formula  symmetry  case  theory  γ_surf [J m-2]
(203̄)-oriented monoclinic Sn₂Hf₅ surface  No. 12  -  DFT (r2SCAN)  1.63
HfTaN2  P4/mmm  (100) surface  r²SCAN+rVV10  2.43
(111)-oriented monoclinic BiAlB₂O₆ surface  No. 5  -  r²SCAN+rVV10  1.02
(310)-oriented monoclinic Sn₂Cu₂Nd surface  No. 12  -  r²SCAN+rVV10  1.06
(210)-oriented tetragonal MgPr₂Si₂ surface  No. 127  -  DFT (r2SCAN)  1.28
(123̄1)-oriented trigonal Ta₃Sr₂NaO₉ surface  No. 164  -  DFT (r2SCAN)  1.37
(001)-oriented tetragonal InZn₂AgS₄ surface  No. 121  -  DFT (r2SCAN)  0.63
(111)-oriented orthorhombic Sc₂SbO surface  No. 59  -  DFT (r2SCAN)  0.92
chalcopyrite CuGaS2  I-42d  (110) surface  DFT (r2SCAN)  0.54
(131)-oriented orthorhombic Co₆FeMn₅ surface  No. 65  -  DFT (r2SCAN)  2.42
MgZrO3  R3c  (11-20) surface  r²SCAN+rVV10  1.87
(001)-oriented orthorhombic Al₄FePu surface  No. 51  -  DFT (r2SCAN)  1.35
(111)-oriented orthorhombic Ga₃IrMg₂ surface  No. 63  -  DFT (r2SCAN)  0.85
(110)-oriented tetragonal InAuMg₂Te₄ surface  No. 121  -  r²SCAN+rVV10  0.36
(102)-oriented tetragonal ordered Cd₀.₅Zn₀.₅SiAs₂ surface  No. 82  -  r²SCAN+rVV10  0.85
(100)-oriented monoclinic NaAlAsO₄F surface  No. 15  -  r²SCAN+rVV10  0.92
(101̄1)-oriented hexagonal Zr₃GeN₂ surface  No. 194  -  DFT (r2SCAN)  1.73
(111̄)-oriented monoclinic Ta₂TiZnO₈ surface  No. 3  -  DFT (r2SCAN)  1.16
(170)-oriented orthorhombic In₃Pd surface  No. 63  -  DFT (r2SCAN)  0.65
Ce2Co12P7  P-6  (20-21) surface  DFT (r2SCAN)  1.85
(111̄)-oriented monoclinic NaSbI₄ surface  No. 13  -  r²SCAN+rVV10  0.20
(321)-oriented cubic BiPtTi₆ surface  No. 200  -  DFT (r2SCAN)  1.83
(010)-oriented monoclinic Co₃Ge₅Si surface  No. 12  -  DFT (r2SCAN)  1.01
(010)-oriented orthorhombic La₅N₄F surface  No. 71  -  DFT (r2SCAN)  0.74